{"compound": "clean Ru(0001) surface", "system": "reaction Ru(tmm)(CO)3 → Ru(tmm)(CO)2* + CO* (Ru(tmm)(CO)3 = tricarbonyl(trimethylenemethane)ruthenium) at a full inhibitor layer of p-toluidine (bound by toluidine → C7H8N* + ½ H2; 1.9 per nm²), less one molecule per cell,, 1.57 nm² cell, gas at 10 Pa", "method": "transition-state theory on rev-vdW-DF2//r2SCAN+rVV10", "remark": "not checked against measurements; an unconfirmed saddle; the product can fall back, so it assumes a further step that takes 1 s; with estimated vibrations", "log10 of net reaction events per site per second at 150 °C, disregarding competing reactions": 1.7, "log10 of net reaction events per site per second at 250 °C, disregarding competing reactions": 1.3, "log10 of net reaction events per site per second at 350 °C, disregarding competing reactions": 1.1}